Computed values

We ran DFT-r2SCAN on CaBi2Al2O7 (R32, #155) and found that its theoretical direct band gap is 3.82 eV and its theoretical energy gap including spin-orbit interaction is 3.66 eV.